Simulation summary

Ag_4 cluster on β-Si₃N₄(10-10) with 4.5 NH₂ and 4.5 NH groups per nm², lowest in energy among the flat-lying isomers / r²SCAN+rVV10 / shortest Ag-Ag distance within the cluster: 2.71 Å / shortest distance to a surface N atom: 2.28 Å / net Bader charge on the cluster: -0.09 e / net Hirshfeld spin moment on the cluster: 0.0 μB / adhesion energy against the free cluster frozen in this shape (positive if bound): 2.96 eV
an N vacancy with added H near the interface of Si3N4 on the polar faces of GaN, 1.2 Å into the amorphous Si3N4 from interface 1, the Ga face, (0001), of GaN against Si3N4 / TASK (remark: one site in one model; a metastable level in HSE06; the passivant doesn't stay bonded at the defect; the same calculation in HSE06 missed its lab check) / transition level above valence band of GaN (+2/+1): 1.64 eV
cubic boron arsenide (space group F-43m, #216), carbon atom occupying an arsenic lattice site adjacent to an arsenic-on-boron antisite, charge -1, atom: C with 3 B at 1.63 to 1.68 Å and 1 As at 2.16 Å, part of the defect / PBEsol ΔSCF on r²SCAN geometries (remark: such values missed their lab check; one k-point can split like atoms by about 0.3 eV; less sure, as charge may have moved towards the hole) / core-level C 1s binding-energy shift (relative to C on As's site at charge -1): -0.76 eV
anatase-type TiO₂ doped with 1 Ti-site B and 1 O-site F per 16 formula units, stress-free, lowest-energy arrangement identified / HSE06 on r²SCAN+rVV10 geometries (remark: the same calculation in r2SCAN+rVV10 missed its lab check; the rutile cell can't hold a distortion that may lower it; these methods wrongly put other TiO2 phases below rutile) / energy relative to the rutile phase: -55.7 meV per formula unit
ZrO₂(001) thin-film capacitor (monoclinic P21/c phase, Pt(110) electrodes, short-circuited), 8 cation planes, clamped to the polar-phase lattice, diad axis a along the polar phase's long axis, fcc platinum electrodes lattice-matched to the film, ideally abrupt, monodomain / r²SCAN+rVV10 (remark: the same calculation in HSE06 missed its lab check; the electrode is strained by up to 5.3%; an electrode reconstructed) / electron barrier (mean of both interfaces): 1.73 eV / hole barrier (mean of both interfaces): 2.47 eV
ethylenediamine-assisted hydrolysis of the Si–O bond in Si(OSiH₃)₃-OH (SiO₂ cluster model) in aqueous solution, 3 additional explicit water molecules, 1 M etchant, associative mechanism / LC-ωPBE-D3(BJ)/SMD//B3LYP-D4 (remark: this method missed its lab check) / Gibbs energy of the fourth transition state relative to the separated reactants (Si-O breaks and H transfer, 25 °C): 49.7 kJ/mol / Gibbs energy of the product complex relative to the separated reactants (25 °C): 1.1 kJ/mol
Ti at a Si site of the [001] Σ5 (310) symmetric tilt grain boundary in C1 (CaF2-type) CoSi₂, solute concentration at the boundary of 1 atom/0.89 nm² / RPBE (remark: not checked against measurements; the host has moments that may be an artifact; the fracture surfaces are metastable) / Rice-Wang change in the work of separation per solute atom (negative if embrittling) (solute at its most stable site on either fracture surface): 0.03 eV
bare Rh(111), ordered monolayer of the carboxylic acid C7HF5O2 (R-COOH → RCOO* + ½ H2, R = pentafluorophenyl), 2.68 molecules per nm², 1 per cell / optB88-vdW on rev-vdW-DF2 geometries (remark: this kind of calculation missed its lab check; such changes were mostly too negative; noisy by about 0.05 eV) / change in work function on coating: 0.14 eV
monoclinic hafnium oxide, oxygen vacancy adjacent to a lutetium atom occupying a hafnium lattice site, charge 0, spin 1/2, on the O site with 3 Hf at a mean 2.08 Å, about C1 symmetry, nucleus: Hf with 6 O at 2.04 to 2.23 Å, 3.44 Å from the atom with the most spin / DD-PBE0 on HSE06 geometries (remark: hardly checked against measurements for such a metal; the orbital term is left out, and may be large; the isotropic part lacks core polarization) / isotropic ¹⁷⁷Hf hyperfine coupling a: 82.3 MHz / axial ¹⁷⁷Hf hyperfine coupling b (A∥ = a + 2b): 10.2 MHz
amorphous In-Zn-O with In:Zn = 2:1, O atom (bonded to 1 In and 2 Zn at 1.88 to 2.05 Å), quenched structure 8, no defects / HSE06 on r²SCAN geometries (remark: such values missed their lab check; a learned potential made the glass) / quadrupole coupling C_Q of ¹⁷O: 4.97 MHz
H_ad–Zr_Mo complex, free-standing 2H-phase MoSe₂ single layer / HSE06 (remark: depends on the cell's size; the same atoms are lower as another defect; such values missed their lab check) / transition level above valence band (+1/0): -0.16 eV / transition level below conduction band (+1/0): 2.14 eV / transition level relative to the vacuum level (+1/0): -5.88 eV
tellurobismuthite (bismuth telluride), vanadium atom occupying a bismuth lattice site / HSE06 (remark: this method missed its lab check on levels) / zero phonon line (electron capture at charge 0): 0.70 eV / relaxation energy (electron capture at charge 0): 0.18 eV / mean phonon energy (electron capture at charge 0): 13 meV / lower bound on the Huang Rhys factor (electron capture at charge 0): 13.7 / classical barrier to nonradiative capture (electron capture at charge 0): 0.38 eV / emission peak if radiative (electron capture at charge 0): 0.52 eV
amorphous Ga-Zn-O with Ga:Zn = 5:1, Ga atom (bonded to 5 O; 3.66 Å from the defect) at an O vacancy holding two H (charge +2; as one H on metal and a hydroxyl; the missing O was bonded to 3 Ga; nearest metals Ga at 1.8 Å, Ga at 2.0 Å, Ga at 2.2 Å, Ga at 3.1 Å and Zn at 3.6 Å) / r2SCAN (remark: not checked against measurements; a learned potential made the glass; without the cell's charged background, about 0.2 eV higher per unit of positive charge; with the core hole its sign may differ) / initial-state Ga 1s binding-energy shift (relative to its element's mean in the defect-free film): 0.41 eV / initial-state Ga 1s binding-energy shift (relative to the same atom without the defect): 0.09 eV
an α-In2Se3-type monolayer of Al2Se2Te (Se-Al-Se-Al-Te from the bottom), the polar form is the one with its fourfold metal below, in the reversed form with its fourfold metal above, on the polar form's lattice / PBEsol with spin-orbit coupling (remark: not checked against measurements) / calculated band gap: 1.73 eV
amorphous multicomponent oxide with In, Ga and Zn cations in a mole ratio of 2:1:1, O atom (neighbours Ga at 1.87 Å (which has 4 O), In at 2.14 Å (6 O), In at 2.24 Å (5 O), In at 2.32 Å (4 O); 2.65 Å from the defect) at an O vacancy with one H 2.9 Å away (charge -1; as H on metal; the missing O was bonded to 2 In, 1 Ga and 1 Zn; the metals nearest to the vacant site are Ga at 1.6 Å, In at 1.9 Å, Zn at 2.3 Å, In at 2.3 Å and Zn at 3.0 Å) / LAK on r²SCAN geometries (remark: such values missed their lab check; a learned potential made the glass; it may ionize in a larger cell; metals trap two of the electrons, and in HSE06 such forms are almost never as stable as charge +1) / quadrupole coupling C_Q of ¹⁷O: -2.21 MHz / field-gradient asymmetry η: 0.79
reaction ScCp3(g) + SiH3CH3(g) → ScSi(s) + 43/14 CpH(g) + 9/14 CH4(g) / r²SCAN+rVV10//rev-vdW-DF2 (remark: this method missed its lab check, putting depositions too far uphill) / electronic reaction energy: 1.90 eV / reaction free energy with each gas at 1 bar (200 °C): 0.73 eV / reaction free energy with each gas at 1 bar (300 °C): 0.48 eV / reaction free energy with each gas at 1 bar (400 °C): 0.23 eV
O-modified Cu(111) (13.7 O nm⁻² added to the bare surface), recoil ejection of Cu from the surface, Cu kicked along the outward surface normal with 7.974 eV, bonded by 4 Cu-Cu and 2 Cu-O bonds, 0.93 Å beneath the topmost atom, 0.66 nm² supercell, T = 0 K, single trajectory / r²SCAN molecular dynamics / force pulling the Cu back (at 97.8 fs): 1.41 eV/Å / force pulling the Cu back (at 121.79 fs): 0.58 eV/Å / force pulling the Cu back (at 148.79 fs): 0.43 eV/Å / force pulling the Cu back (at 175.79 fs): 0.21 eV/Å
pristine Pt(111), ordered monolayer of the thiol C10H5F17S (R-SH → RS* + ½ H2, R = 1H,1H,2H,2H-perfluorodecyl), 3.75 × 10¹⁴ molecules/cm², 1 per cell / rev-vdW-DF2 (remark: this kind of calculation missed its lab check; such changes were mostly too negative) / change in work function on coating: -0.47 eV
tungsten (space group Pm-3n, #223), interstitial phosphorus atom, lowest-energy site, P coordinated by 5 W / r2SCAN (remark: rough, from a coarse k-mesh) / relaxation volume: 16.6 Å³
4H-silicon carbide, molybdenum atom occupying a silicon lattice site, 4H polytype, charge +1, spin 1/2, on the quasi-cubic site of Si, about Cs symmetry, nucleus: C with 4 Si at 1.87 to 1.89 Å, 4.37 Å from the atom with the most spin, mean of 2 alike / HSE06 / principal ¹³C hyperfine value (smallest in size): 1.83 MHz / principal ¹³C hyperfine value (middle in size): 1.88 MHz / principal ¹³C hyperfine value (largest in size): 2.99 MHz / core-polarization part of the isotropic ¹³C hyperfine coupling: -0.14 MHz
corundum (alumina), interstitial hydrogen atom adjacent to a calcium atom occupying an aluminum lattice site, charge +2, spin 1, about C1 symmetry, nucleus: Al with 6 O at 1.80 to 2.19 Å, 2.19 Å from the atom with the most spin / PBEsol on HSE06 geometries / quadrupole coupling eQVzz/h of ²⁷Al: -6.67 MHz / net spin on the atom (in its Voronoi cell): -0.002 electrons
the reaction HCHO* → HCO* + H* on Mo(110) precovered with 6.2 Br per nm², 1.12 nm² cell / RPBE//rev-vdW-DF2 (remark: any barrier to entering the layer is left out) / energy of the transition state relative to the gas-phase reactant: -0.43 eV
BH₂ adsorbed on Ir(111) precovered with 1.9 hfac per nm², 1.61 nm² cell, hfac: hexafluoroacetylacetonate / rev-vdW-DF2 / net Bader charge on the adsorbate: 0.22 e / work function change on adsorption: -0.07 eV / highest harmonic wavenumber of the adsorbate: 1818 cm-1
additional Br atom adsorbed on the Si-terminated (110) surface of Mo₃Si carrying 7.4 preadsorbed Br per nm², supercell area of 1.35 nm² / RPBE//rev-vdW-DF2 (remark: the same calculation in rev-vdW-DF2 missed its lab check on clean surfaces) / adsorption energy (negative if bound): -1.04 eV / change in adsorption energy from the clean surface (positive if weaker): 1.40 eV
N-decorated O vacancy near the interface of amorphous Al₂O₃ on amorphous InGaZn₄O₇, 0.2 angstroms inside the Al₂O₃ (amorphous) from interface 1 / TASK (remark: one site in one model; the glass itself may hold the carrier; the defect moves or rebonds away from this site; includes a wider rearrangement of the stack; the same calculation in HSE06 missed its lab check) / transition level above valence band of amorphous InGaZn4O7 (+4/+2): 0.08 eV
clean rutile TiO₂ (110) surface, ordered monolayer of the carboxylic acid C5H10O2 (R-COOH → RCOO* + H*, R = butyl, H* on a surface anion), 3.49 × 10¹⁴ molecules/cm², 2 per cell / rev-vdW-DF2 (remark: this kind of calculation missed its lab check; sensitive to the slab's thickness; such changes were mostly too negative; protons moved, so the layer isn't quite the equation's product) / change in work function on coating (the step in the vacuum level, with no band bending): -1.78 eV
P-doped GaN (P63mc, 1.39% of N sites substituted, 6.1×10²⁰ cm⁻³), neutral dopants arranged periodically, fixed undoped r2SCAN cell, without spin-orbit interaction / LAK on r²SCAN geometries (remark: not checked against measurements) / shift on doping of the lowest level into which the valence band edge splits: -0.152 eV / spectral weight of the lowest level into which the valence band edge splits: 28 % / shift on doping of the second-lowest level into which the valence band edge splits: 0.134 eV / spectral weight of the second-lowest level into which the valence band edge splits: 66 %
Ge_db + H (site back-bonded to three Ge) near the interface of a GeO₂ film on a Ge(110) substrate, at a depth of 0.9 Å in the Ge from interface 1 / HSE06 (remark: one site in one model; a lower structure may be missing; not checked against measurements) / binding energy (positive if bound) relative to a free H atom (charge 0 before and after): 3.10 eV / binding energy (positive if bound) relative to a free H atom (Fermi level at the VBM of Ge): 3.10 eV / binding energy (positive if bound) relative to a free H atom (Fermi level at mid-gap of Ge): 2.87 eV / binding energy (positive if bound) relative to a free H atom (Fermi level at the CBM of Ge): 2.54 eV
Al-As bond oxidation in an aqueous medium with H₂O₂ as the oxidizing agent (AlAs represented by an Al(OH)₂(H₂O)-AsH₂ cluster), stepwise oxidative pathway, 1 M etchant, 3 added explicit waters / PBE0-D3(BJ)/SMD//B3LYP-D4 (remark: this method missed its lab check; includes the metal's uptake of water; the metal may hold too few waters) / Gibbs energy of the product complex relative to the separated reactants (25 °C): -385.8 kJ/mol
amorphous Ga-Zn-O with Ga:Zn = 1:2, O atom (neighbours Zn at 1.93 Å (which has 4 O), Zn at 1.94 Å (4 O), Zn at 1.96 Å (4 O), Zn at 2.05 Å (5 O); 2.56 Å from the defect) at an O vacancy (charge 0; the missing O was bonded to 1 Ga and 3 Zn; nearest metals Ga at 1.4 Å, Zn at 1.6 Å, Zn at 2.2 Å, Zn at 2.3 Å and Zn at 3.2 Å), convolved with a 1 eV broadening function, energies calibrated on the observed peak of ZnO / r²SCAN with half a core hole (remark: not checked against measurements; a learned potential made the glass) / peak cross-section of the O K-edge absorption (1st of 2 peaks): 1.10 Mb / peak cross-section of the O K-edge absorption (2nd of 2 peaks): 0.59 Mb
a regular Si-O bond near the interface of nitrided SiO2 on Si0.75Ge0.25(110) strained to Si, 0.0 Å into the amorphous SiO2 from interface 1, total charge 0, reaction: among the atoms of Si-O + H2, a step that breaks H-H and forms Si-H and O-H / r²SCAN+rVV10 (remark: one path at one site in one model; a more direct path may be much lower; not checked against measurements) / energy of the transition state relative to the neutral site alone and H2 in the gas: 2.17 eV
gas-phase oxidative addition Ir(EtCp)(CO) + CH3OH → IrH(CH3O)(EtCp)(CO) / transition-state theory with Eckart tunneling on ωB97M-V//ωB97X-D3(BJ) (remark: this method missed its lab check on rates; needs a change of spin, so may be far slower; overstated, as the saddle lies below the reactants; may be far slower at low pressure; a path in another spin may be far faster; strong spin-orbit coupling is left out) / log10 of the reaction probability per collision (100 °C, singlet path, high-pressure limit): -1.5 / log10 of the reaction probability per collision (200 °C, singlet path, high-pressure limit): -2.5 / log10 of the reaction probability per collision (300 °C, singlet path, high-pressure limit): -3.2 / log10 of the reaction probability per collision (400 °C, singlet path, high-pressure limit): -3.6